Computed values

crystal; symmetry; case; theory; remark; result
Ti at the (11-23)[1-100] symmetric tilt grain boundary in hcp Ru; -; number of solute atoms per unit GB area = 1.21 nm⁻²; PBEsol; the same calculation in r2SCAN missed its lab check; segregation energy at the most stable site, relative to the most stable site in bulk Ru (negative = bound) -0.86 eV
α-quartz SiO2; -; Be_Si, spin magnetic moments of 1 and 0 μB in charge states -1 and -2, respectively; r²SCAN; such values missed their lab check; "PL FWHM (0 K, electron capture, initial charge -1) 0.58 eV; emission linewidth at 0 K for hole capture by the -2 charge state 0.56 eV"
intermediate in the gas-phase exchange of ligands between SiCl4 and AlH3 to give SiHCl3 and AlH2Cl; -; on the singlet surface, new bonds made with the old ones still present; PW6B95-D3(BJ)//ωB97X-D3(BJ); not checked against measurements; H(298 K) − ΣH(free reactants, 298 K) -4.3 kJ/mol
2H-MoS2; P6_3/mmc, no. 194; (C_S + F_S) complex, 2H polytype, at the measured lattice, charge -1, atom: Mo with 1 C at 1.99 Å, 1 F at 2.23 Å and 4 S at 2.39 to 2.40 Å, 2.0 Å from the defect; r²SCAN; -; "net Bader charge on Mo in the ground state 1.42 e; Bader charge difference Δq of Mo (defective minus pristine crystal) 0.16 e"
bare (110) surface of rutile TiO2; -; etch step HBr(g) → Br (on 1 Ti) + H (on 1 O) (HBr splitting its H-Br bond, starting over Ti and O), surface unit cell of 1.15 nm²; rev-vdW-DF2//r²SCAN+rVV10; "not checked against measurements; sensitive to the slab's thickness"; energy of the product relative to the separated reactants -1.38 eV
reaction HI* → H* + I* on N-terminated ε-TaN(10-11); -; -; harmonic transition-state theory on RPBE//rev-vdW-DF2; -; "base-10 logarithm of the forward reaction rate constant in s⁻¹ at 200 °C 10.1; base-10 logarithm of the forward reaction rate constant in s⁻¹ at 300 °C 10.6; base-10 logarithm of the forward reaction rate constant in s⁻¹ at 400 °C 10.9; log10 of the reverse rate constant in s⁻¹ at 300 °C, per site at unit coverages -10.1; log10 of the reaction probability per incident gas molecule at 300 °C -0.4"
aqueous oxidation of the Si-Si bond of SiH2-Si on an edge of a ten-atom cage cut from silicon and capped with H, as on a (100) face (a cluster model of silicon) by peracetic acid; -; one-step oxidation, [etchant] = 1 M, 3 extra explicit H2O; PBE0-D3(BJ)/SMD//B3LYP-D4; "this method missed its lab check; the change with temperature is unreliable"; base-10 logarithm of the per-bond Eyring rate in s⁻¹ at 80 °C and an etchant concentration of 1 mol L⁻¹ -4.2
gaseous TiFCl3; -; name: trichlorofluorotitanium; binary-encounter-Bethe (BEB) theory on Hartree-Fock orbitals with an ωB97M-V threshold; "not checked against measurements; Hartree-Fock's electronic state may differ from DFT's"; "total electron ionization cross section at 12 eV 0.00508 Å²; total electron ionization cross section at 15 eV 0.692 Å²; total electron ionization cross section at 20 eV 3.52 Å²; total electron ionization cross section at 30 eV 7.59 Å²; total electron ionization cross section at 50 eV 11.1 Å²; total electron ionization cross section at 70 eV 12.0 Å²"
amorphous In-Ga oxide (In:Ga = 1:1); -; "H atom (of a hydroxyl; nearest O at 0.980 and 1.80 Å; its O has Ga at 1.89 Å (which has 3 O), In at 2.16 Å (7 O)) at an O vacancy holding two H (charge +2; as one H on metal and a hydroxyl; the missing O was bonded to 1 In and 2 Ga; nearest metals Ga at 1.6 Å, In at 2.1 Å, Ga at 2.7 Å, Ga at 3.0 Å and In at 3.2 Å)"; r²SCAN; "such values missed their lab check, which had only other elements; a learned potential made the glass"; "²H C_Q 0.249 MHz; ηQ 0.06"
beta-Ga2O3; C2/m; In on Ga's site, charge 0, on the Ga site with 6 O at 1.94 to 2.07 Å, atom: Ga with 6 O at 1.95 to 2.07 Å, 4.6 Å from the defect; r²SCAN ΔSCF; such values missed their lab check, which had only other elements; "Ga 2p binding energy shift with respect to the corresponding site in the pristine bulk 0.06 eV; Ga 2p XPS chemical shift vs. the mean of all gallium sites in the defect-free crystal 0.01 eV; initial-state term of ΔEB(Ga 2p) (defective minus perfect crystal, same site) 0.06 eV; final-state contribution to the Ga 2p core-level shift relative to the same site in the perfect crystal 0.00 eV"
isolated slab with 6 metal-atom layers built from bulk P21/c ZrO2 in the (010) orientation; -; 27 Å² surface cell, 1 H2O added to each of the top and bottom faces; r²SCAN+rVV10; "not checked against measurements; sensitive to the arrangement of H"; "expansion (+) or contraction (−) of the 1–2 cation layer spacing relative to bulk (numbering starts at the face with the higher vacuum level) -0.2 %; expansion (+) or contraction (−) of the 2–3 cation layer spacing relative to bulk (numbering starts at the face with the higher vacuum level) 0.3 %; expansion (+) or contraction (−) of the 3–4 cation layer spacing relative to bulk (numbering starts at the face with the higher vacuum level) -0.2 %; expansion (+) or contraction (−) of the 4–5 cation layer spacing relative to bulk (numbering starts at the face with the higher vacuum level) 0.3 %; expansion (+) or contraction (−) of the 5–6 cation layer spacing relative to bulk (numbering starts at the face with the higher vacuum level) 0.0 %"
NH3* + Cl* → NH2* + HCl* on Si-terminated RhSi(011) (MnP-type, b < a < c); -; -; rev-vdW-DF2; not checked against measurements; ΔE of reaction with adsorbates at infinite separation 1.29 eV
SiC (polytype 3C, space group F-43m, dopant Ga, Si-site dopant occupancy 3.12%, concentration 1.5×10²¹ cm⁻³); -; periodically repeated neutral dopants, lattice constants fixed at the undoped r2SCAN values, no SOC; LAK on r²SCAN geometries; the same calculation in HSE06 missed its lab check; "hole optical mass from rigid-band filling of the pure host to the same carrier concentration 0.710 mₑ; bare plasma frequency ωp of the pristine host under rigid-band p-type doping to the same carrier density 1.71 eV"
Si–Si bond rupture on H₂O attack in aqueous medium (silicon represented by the cluster SiF3–SiH3); -; in neat water with 3 additional explicit waters, associative route; DLPNO-CCSD(T)/CBS//B3LYP-D4 plus ωB97M-V/SMD solvation; this method missed its lab check; "Gibbs free energy of association of the separated reactants into the reactant complex at 25 °C 25.5 kJ/mol; ΔG_TS1 referenced to the separate reactants (Si–O bond making and H transfer, T = 25 °C) 55.8 kJ/mol; free energy of the adduct intermediate relative to the isolated reactants at 25 °C 32.0 kJ/mol; free energy of the second transition state (Si–Si bond breaking, 3 hydrogen transfers) with respect to the isolated reactants at 25 °C 115.0 kJ/mol; Gibbs energy ΔG of the post-reactive complex relative to the reactants at infinite separation (25 °C) -77.5 kJ/mol"
tetragonal (P42/nmc) ZrO2 with Al on 6.25% of the cation sites, Y on 6.25% of the cation sites and compensating vacancies on 3.12% of the O sites; -; stress-free, one quasi-random Zr28Al2Y2O62 cell; LDA; not checked against measurements; "smallest pseudocubic lattice constant 5.032 Å; intermediate-length cell edge in the pseudocubic setting 5.054 Å; longest cell edge in the pseudocubic setting 5.060 Å"
near-interfacial H_i defect in an a-ZrO2/a-Al2O3 stack; -; 5.8 Å inside a-ZrO2 from interface 2, coordinated by 1 O (q = +1) or 2 Zr (q = -1); HSE06; "one site in one model; a metastable level; the glass itself may hold the carrier; the H stays a proton, with its electrons on the stack's own atoms; this method missed its lab check"; "Et − Ev (+1/0), a-ZrO2 4.61 eV; (+1/0) charge transition level below the CBM of amorphous ZrO2 0.46 eV; Et − Ev (+1/0), a-Al2O3 4.24 eV; (+1/0) charge transition level below the CBM of amorphous Al2O3 1.20 eV"
the reaction CHCHCHC* → CHCHCH* + C* on Si-terminated tetragonal WSi2(112); -; -; harmonic transition-state theory on rev-vdW-DF2; "this method missed its lab check on barriers; the surface itself rearranges; the barrier may be too low, as DFT didn't follow the whole path; a much lower path may exist"; "base-10 logarithm of the forward reaction rate constant in s⁻¹ at 200 °C -4.5; base-10 logarithm of the forward reaction rate constant in s⁻¹ at 300 °C -1.4; base-10 logarithm of the forward reaction rate constant in s⁻¹ at 400 °C 0.8; log10 of the reverse rate constant in s⁻¹ at 300 °C, per site at unit coverages 6.0"
rock-salt TiN Σ3 (11-1)/(-1-15)[1-10] asymmetric tilt grain boundary; -; -; r²SCAN; not checked against measurements; Griffith work of fracture of the perfect crystal on the boundary planes 5.78 J/m^2
a-InGaZnO4; -; "Zn atom (neighbours O at 1.96, 1.97, 1.97 and 2.38 Å; nearest metal In at 3.04 Å; 2.77 Å from the defect) at an O vacancy (charge +2; the missing O was bonded to 1 Ga and 2 Zn; nearest metals Zn at 2.2 Å, Ga at 2.5 Å, Zn at 2.8 Å, Ga at 3.1 Å and Ga at 3.5 Å)"; r²SCAN; "such values missed their lab check; a learned potential made the glass"; "zinc-67 quadrupolar coupling C_Q 45.3 MHz; ηQ 0.31"
CCCHCHCC adsorbed on IrAl(110) exposing both Al and Ir atoms; -; -; RPBE//rev-vdW-DF2; the same calculation in rev-vdW-DF2 missed its lab check; E_f (vs. CH4(g), H2(g)) 10.16 eV
HfO2:Si (Pca2₁, Si on 6.25% of cation sites); -; (001)-oriented film, ε = -1% (biaxial), one Hf30Si2O64 special quasirandom structure, monodomain, x1 along the long cell axis, x3 along P referenced to fluorite; LDA; not checked against measurements; "e33 -1.61 C/m2; e31 -1.92 C/m2; e32 -1.90 C/m2; e15 -0.32 C/m2; e24 0.88 C/m2"
CoHF + F⁺ + 2e⁻ channel in the electron ionization of gas-phase CoHF2; -; -; ωB97M-V//ωB97X-D3(BJ); not checked against measurements; reaction threshold energy from thermochemistry at 0 K 20.99 eV
the gas-phase dissociative electron attachment e⁻ + LaCp3 → LaCp2⁻ + Cp; -; -; PBE0-D3(BJ)//ωB97X-D3(BJ); "not checked against measurements; a ground state's spin is unsure"; reaction threshold energy from thermochemistry at 0 K 3.61 eV
Mg–Y pair (neutral atoms, isolated); -; different orbitals for different spins, lowest state found; scalar-relativistic r²SCAN; -; "2M_S at R = 0.2 Å 1; 2M_S at R = 0.25 Å 1; 2M_S at R = 0.3 Å 1; 2M_S at R = 0.35 Å 1; 2M_S at R = 0.4 Å 1; 2M_S at R = 0.45 Å 1"